{"formula": "PbSb2Te4", "sg": "R-3m, No. 166", "case": "at T = 300 K", "xc": "r2SCAN+rVV10", "lattice thermal conductivity within one 100 nm grain (a) [W/(m K)]": 1.1, "lattice thermal conductivity within one 100 nm grain (b) [W/(m K)]": 1.1, "lattice thermal conductivity within one 100 nm grain (c) [W/(m K)]": 0.39}